Computed values

With HSE06 ΔSCF on r2SCAN geometries, we obtain for an In atom (with a share of the trapped electrons; neighbours O at 2.09, 2.12, 2.15 and 2.50 Å; nearest metal In at 2.92 Å; 3.59 Å from the defect) at interstitial H (charge -1; as a hydroxyl; nearest metals Ga at 2.4 Å, In at 2.8 Å, In at 2.9 Å, In at 3.1 Å and Ga at 3.1 Å) in amorphous phase of In-Ga-Zn-O with 3:2:1 cation stoichiometry (remark: not checked against measurements; a learned potential made the glass; metals trap two of the electrons, and in HSE06 such forms are almost never as stable as charge +1; includes a lasting rearrangement of the glass; without the cell's charged background, about 0.2 eV higher per unit of positive charge) an In 3d binding energy relative to the average for indium in the defect-free film of -0.82 eV.
Calculations on an In atom (with a share of the trapped electrons; neighbours O at 2.10, 2.11, 2.12 and 2.51 Å; nearest metal Ga at 2.76 Å; 1.8 Å from the defect) at an O vacancy (charge 0; the missing O was bonded to 1 In, 1 Ga and 2 Zn; nearest metals Ga at 1.7 Å, In at 1.8 Å, Zn at 2.5 Å, Zn at 2.6 Å and Ga at 3.4 Å) in amorphous phase of InGaZnO4 (270 K/ps quench) with HSE06 ΔSCF on r2SCAN geometries (remark: not checked against measurements; a learned potential made the glass) yield an In 3d binding energy relative to the average for indium in the defect-free film of -0.42 eV.
With r2SCAN ΔSCF, we obtain for an In atom (with a share of the trapped electrons; neighbours O at 2.05, 2.15 and 2.28 Å; nearest metal In at 2.88 Å; 1.3 Å from the defect) at an O vacancy (charge 0; the missing O was bonded to 3 In; nearest metals In at 1.3 Å, In at 1.9 Å, In at 2.5 Å, In at 3.6 Å and In at 3.6 Å) in amorphous phase of In-Ga-Zn-O with 10:1:1 cation stoichiometry (remark: not checked against measurements; a learned potential made the glass; includes a lasting rearrangement of the glass) an In 3d binding energy relative to the average for indium in the defect-free film of -0.14 eV.
Calculations on an In atom (neighbours O at 2.12, 2.17, 2.18, 2.19, 2.31, 2.31 and 2.52 Å; nearest metal Zn at 2.94 Å) in amorphous phase of In-Ga-Zn-O with 2:1:3 cation stoichiometry (quenched sample no. 1, free of defects) with HSE06 ΔSCF on r2SCAN geometries (remark: not checked against measurements; a learned potential made the glass) yield an In 3d binding energy relative to the average for indium in the defect-free film of -0.25 eV.
Calculations on an In atom (with a share of the trapped electrons; neighbours O at 2.16, 2.23, 2.37 and 2.38 Å; nearest metal In at 2.97 Å; 3.39 Å from the defect) at interstitial H (charge -1; as a hydroxyl; nearest metals In at 2.4 Å, Zn at 2.6 Å, In at 2.8 Å, In at 2.8 Å and In at 3.1 Å) in amorphous phase of In-Ga-Zn-O with 4:1:1 cation stoichiometry with r2SCAN ΔSCF (remark: not checked against measurements; a learned potential made the glass; metals trap two of the electrons, and in HSE06 such forms are almost never as stable as charge +1; includes a lasting rearrangement of the glass; without the cell's charged background, about 0.2 eV higher per unit of positive charge) yield an In 3d binding energy relative to the average for indium in the defect-free film of -0.27 eV.
Calculations on the complex formed by a substitutional indium impurity and interstitial fluorine in Si (silicon) (charge 0, atom: In with 1 F at 2.16 Å and 3 Si at 2.48 to 2.50 Å, part of the defect) with HSE06 ΔSCF on r2SCAN geometries (remark: such values missed their lab check, which had only other elements; one k-point can split like atoms by about 0.3 eV) yield an In 3d core-level binding energy shift relative to substitutional In on the Si site in charge state -1 of 0.95 eV.
With HSE06 ΔSCF on r2SCAN geometries, we obtain for an In atom (with a share of the trapped electrons; neighbours O at 2.10, 2.10 and 2.20 Å; nearest metal Ga at 2.60 Å; 2.92 Å from the defect) at interstitial H (charge -1; as a hydroxyl; nearest metals Ga at 2.5 Å, In at 2.6 Å, In at 2.8 Å, In at 2.9 Å and In at 3.0 Å) in amorphous indium gallium oxide with an atomic In:Ga ratio of 1:1 (remark: not checked against measurements; a learned potential made the glass; metals trap two of the electrons, and in HSE06 such forms are almost never as stable as charge +1; includes a lasting rearrangement of the glass; without the cell's charged background, about 0.2 eV higher per unit of positive charge) an In 3d binding energy relative to the average for indium in the defect-free film of -0.61 eV.
Calculations on the complex formed by an indium-on-hafnium substitution and an oxygen monovacancy in monoclinic hafnia (charge -1, on the O site with 3 Hf at 2.04 to 2.14 Å, atom: In with 4 O at 2.18 to 2.45 Å, part of the defect) with PBEsol ΔSCF on r2SCAN geometries (remark: such values missed their lab check, which had only other elements) yield an In 3d core-level binding energy shift relative to substitutional In on the Hf site in charge state -1 of -0.23 eV.
Calculations on an In atom (bonded to 3 O at 2.11 to 2.24 Å and 1 Zn at 2.76 Å; 1.6 Å from the defect's centre; 1.4 Å into the amorphous InGa3Zn2O8 from the interface) at an O vacancy (charge 0; 2.5 Å into the amorphous InGa3Zn2O8 from the interface) in a stack of amorphous HfO2 film on amorphous InGa3Zn2O8 with PBEsol ΔSCF on HSE06 geometries (remark: atoms' shifts narrowly missed their lab check; one small model of the interface) yield an In 3d CLS vs. the same atom with the defect absent of 0.16 eV, a ΔEB^initial(In 3d) vs. the same atom without the defect of 0.65 eV and a ΔEB^final(In 3d), screening term only, vs. the same atom without the defect of -0.49 eV.
Calculations on an In atom (with a share of the trapped electrons; neighbours O at 2.19, 2.19, 2.19 and 2.37 Å; nearest metal In at 2.86 Å; 2.92 Å from the defect) at an O vacancy holding one H (charge -1; as H on metal; the missing O was bonded to 1 In and 2 Zn; nearest metals Zn at 1.9 Å, Zn at 2.3 Å, Zn at 2.9 Å, In at 2.9 Å and Zn at 3.3 Å) in amorphous phase of In-Ga-Zn-O with 1:1:2 cation stoichiometry with r2SCAN ΔSCF (remark: not checked against measurements; a learned potential made the glass; it may ionize in a larger cell; metals trap two of the electrons, and in HSE06 such forms are almost never as stable as charge +1; includes a lasting rearrangement of the glass; without the cell's charged background, about 0.2 eV higher per unit of positive charge) yield an In 3d binding energy relative to the average for indium in the defect-free film of -0.58 eV.
Calculations on an In atom (with a share of the trapped electrons; neighbours O at 2.26, 2.32, 2.47 and 2.51 Å; nearest metal Ga at 3.12 Å; 3.08 Å from the defect) at interstitial H (charge -1; as a hydroxyl; nearest metals Zn at 2.4 Å, In at 2.5 Å, In at 2.6 Å, In at 2.9 Å and In at 3.1 Å) in amorphous phase of In-Ga-Zn-O with 5:1:3 cation stoichiometry with LAK ΔSCF on r2SCAN geometries (remark: not checked against measurements; a learned potential made the glass; it may ionize in a larger cell; metals trap two of the electrons, and in HSE06 such forms are almost never as stable as charge +1; includes a lasting rearrangement of the glass; without the cell's charged background, about 0.2 eV higher per unit of positive charge) yield an In 3d binding energy relative to the average for indium in the defect-free film of -0.41 eV.
Calculations on an In atom (with a share of the trapped electrons; neighbours O at 2.10, 2.16 and 2.23 Å; nearest metal Zn at 2.56 Å; 3.57 Å from the defect) at interstitial H (charge -1; as a hydroxyl; nearest metals In at 2.2 Å, Zn at 2.4 Å, Zn at 2.5 Å, In at 2.5 Å and In at 2.9 Å) in amorphous In-Ga-Zn oxide (In:Ga:Zn = 5:1:6) with LAK ΔSCF on r2SCAN geometries (remark: not checked against measurements; a learned potential made the glass; metals trap two of the electrons, and in HSE06 such forms are almost never as stable as charge +1; includes a lasting rearrangement of the glass; without the cell's charged background, about 0.2 eV higher per unit of positive charge) yield an In 3d binding energy relative to the average for indium in the defect-free film of -0.42 eV.